DFT results

compound  symmetry  system  theory  remark  result  experiment
KNa2YCl6  R3, #146  -  MACE-MPA-0 (machine-learned potential)  -  elastic constant C44 7.39 GPa; Poisson's ratio (Hill average) 0.315; longitudinal speed of sound in a polycrystal 3.454 km/s; transverse speed of sound in a polycrystal 1.796 km/s; elastic Debye temperature 193.3 K  -
Fe3B  Pnma  -  DFT (PBEsol)  -  longest distance from B to its first shell of neighbours 2.462 Å  -
YIr2In  P63/mmc, #194  +4.5% uniaxial strain parallel to [1-100]  PET-MAD-S 1.6 (machine-learned potential)  -  energy relative to the unstrained cell 12.95 meV/atom; uniaxial stress, positive in tension 4.588 GPa  -
EuSrTi2O6  I-42m, #121  2 GPa  DFT (PBEsol)  -  change in volume -1.039 %  -
CsInVCl6  P312, #149  ↑↑↓↓  DFT (PBEsol)  -  largest spin moment on one atom 2.458 μB; energy relative to the parallel start 0.001 meV per V atom  -
Zr3Ti3CN2  P31m, #157  -  r²SCAN+D3(BJ)-ATM  -  formation energy -1.1 eV per atom  -
TcAgF6  R-3, #148  -  SevenNet-l3i5 (machine-learned potential)  -  elastic constant C44 4.83 GPa; Poisson's ratio (Hill average) 0.392; longitudinal speed of sound in a polycrystal 1.852 km/s; transverse speed of sound in a polycrystal 0.782 km/s; elastic Debye temperature 102.8 K  -
TiVSi  P4/nmm, #129  lattice parameters set to HfVSi values  DFT (PBEsol)  -  density of states within about 0.2 eV of the Fermi level 0.630 states/eV per atom; elastic constant C11 126.8 GPa; elastic constant C12 141.1 GPa; elastic constant C13 49.93 GPa; elastic constant C33 257.9 GPa; elastic constant C44 80.63 GPa  -
MgSnZn2O4  P2/m  -  DFT (r2SCAN)  -  lattice constant a 5.617 Å; lattice constant b 3.051 Å; lattice constant c 6.024 Å; density 6.015 g/cm³; mean distance to the nearest neighbour 2.110 Å; β of the conventional cell 115.4 °  -
NiAs-type chromium(II) sulfide  -  lattice parameters set to TiS values  r²SCAN+SOC  -  density of states within about 0.2 eV of the Fermi level 0.533 states/eV per atom; largest spin moment on one atom 3.498 μB; largest orbital moment on one atom, in size 0.013 μB  unstrained CrS (monoclinic, C2/c): ordered moment 3.4 μB (for Cr, neutron diffraction)
CoNiAl2  Pmma  -1% biaxial strain in the (010) plane  EAM (force field)  -  energy relative to the unstrained cell 1.801 meV/atom; mean in-plane stress, positive in tension -2.477 GPa  -
phosphoric acid  Cm, #8  -  rev-vdW-DF2  doubtful  hole mass (harmonic mean over directions) 2.801 m_e  -
BeCd3S4  I-42m  +1% uniaxial strain along [110]  TASK  -  hole mass (harmonic mean over directions) 0.508 m_e  -
CrN2  P-6m2  -  vdW-DF3-opt1  -  shear modulus (Hill average) 250.3 GPa; Young's modulus (Hill average) 604.5 GPa; elastic constant C11 550.3 GPa; elastic constant C12 166.4 GPa; elastic constant C13 157.4 GPa  -
Ta2CrCo  P4/mmm  -  HISS  -  bulk modulus 248 GPa  -
RhCoRu2Ni2  Cm, #8  8 GPa  DFT (LDA)  -  net magnetic moment 0.2 μB per atom  -
LiCuPb2Cl6  R3, #146  -  DFT (PBEsol)  doubtful  lattice constant c 18.67 Å; mean distance from the Cu site to its 6 nearest neighbours 3.010 Å  -
MnN2Se2  P-3m1  -  DFT (PBEsol)  -  density of states within about 0.2 eV of the Fermi level 0.235 states/eV per atom; spin polarisation near the Fermi level -49.72 %; largest spin moment on one atom 2.960 μB  -
Zr2VN3  Immm, #71  -0.5% uniaxial strain parallel to [100]  DFT (r2SCAN)  -  net magnetic moment 0.3 μB per atom  -
Li7NbO6  R3, #146  -  DFT (PBEsol)  -  computed smallest direct gap 4.075 eV  -
CaLa2Ag6  P6/mmm  -  DFT (PBEsol)  -  formation energy -0.3 eV per atom  -
Nb5MnIr4  P4/mmm, #123  -  PET-OMat-S (machine-learned potential)  -  lowest optical phonon at the zone centre (negative if imaginary) 31.34 cm⁻¹  -
TiNb2TaC4  P2/m, #10  applied [100]–[010] shear of +3.6%  DFT (PBEsol)  -  density of states within about 0.2 eV of the Fermi level 0.337 states/eV per atom; energy relative to the unstrained cell 9.386 meV/atom; shear stress 7.890 GPa  -
SnCd3SeTe3  Amm2, #38  -  PET-MAD-S 1.6 (machine-learned potential)  without LO-TO splitting  highest zone-center phonon frequency 160 cm⁻¹  -
Hf2Ni3Si4  P-3m1  -  PET-OMat-S (machine-learned potential)  -  formation energy -0.4 eV per atom  -
BaSrCo4C4  I422, #97  -  DFT (r2SCAN)  -  computed band gap 0.0 eV  -
AgInSiSe4  I-4, #82  -  DFT (r2SCAN)  -  elastic Debye temperature 210.4 K  -
Nb3CrC2N2  P3m1, #156  -  PET-OMat-S (machine-learned potential)  -  volume 11 Å³ per atom  -
Co4Pt3Ni3  P3m1, #156  -  DFT (PBEsol)  -  formation energy 0.1 eV per atom  -
Al2TeO6  P-31m, #162  ε_biax = +3% in the (11-20) plane  SCAN  doubtful  hole mass (harmonic mean over directions) 0.913 m_e  -
TaNb2Se6H3  Cm, #8  Cm site ordering, fraction of unlike pairs = 33%  HSE06+D3  -  energy relative to the Cm order with 67% unlike pairs 0.542 meV/atom  -
TiRu6Al  Pmm2  -  DFT (LDA)  doubtful: it includes the strain energy of another functional's geometry  formation energy -0.2 eV per atom  -